{"formula": "hexagonal ordered Ba₀.₅Sr₀.₅Au₃Ga₂", "sg": "No. 191", "xc": "TM", "remark": "doubtful: it includes the strain energy of another functional's geometry", "formation energy referenced to the P6/mmm phases of SrAu₃Ga₂ and BaAu₃Ga₂ [meV atom⁻¹]": 1.910}